First-principles data

FeAlSi2 (Cmcm), (001) surface, ending in Si over FeAl; r2SCAN; surface energy γ: 1.80 J m⁻²
monoclinic Sc$_{2}$S$_{3}$ (C2/m), Mg dopant on a Sc site (MgSc), crystallographic site 2d, (x, y, z) = (0, 0.5, 0.5); DD-RSH-CAM (remark: further charges may be stable); trap level E$_{t}$ − E$_{v}$ (+/−): 0.26 eV; trap depth E$_{c}$ − E$_{t}$ (+/−): 2.03 eV
triclinic Y$_{2}$BaSi$_{2}$O$_{7}$F$_{2}$ (P-1), La dopant on a Ba site (LaBa); HSE06; trap level E$_{t}$ − E$_{v}$ (2−/3−): 6.92 eV; trap depth E$_{c}$ − E$_{t}$ (2−/3−): 0.01 eV
YScO3 (Ibca), Zr on Y's site, site 8e at 0 0.25 0.04; r2SCAN with HSE06 band edges; trap level E$_{t}$ − E$_{v}$ (−/2−): 5.35 eV; trap depth E$_{c}$ − E$_{t}$ (−/2−): 0.26 eV; trap level E$_{t}$ − E$_{v}$ (2−/3−): 5.46 eV; trap depth E$_{c}$ − E$_{t}$ (2−/3−): 0.15 eV